First-principles data

- MgBi2O6 (space group No. 162): PBEsol+D3 V/N 12.9 Å³ per atom
- Ti5Rh4Al (space group No. 123): HSE V/N 14.8 Å³ per atom
- Sr3Li4Si2 (space group No. 12): PET-MAD-S 1.6 (machine-learned potential) (remark: doubtful: it relaxed to a cell whose proportions differ from the given one's by over 8%) V/N 26.1 Å³ per atom
- Pd5Ag2Te (space group I4mm): HISS V/N 16.6 Å³ per atom